[DFT-r2SCAN] Ag3Al5 (Cm, monoclinic), (010)-oriented surface, 5.8 Å film: E_vac − EF = 4.3 eV
[DFT-PBEsol] ordered Sn0.2Ge0.8 (C2/m, monoclinic), V_Ge (q = 0) center (site 4 of 4), 30-atom cell, Sn-rich (remark: doubtful: it relaxed to a cell whose proportions differ from the given one's by over 8%): defect formation energy = 2.2 eV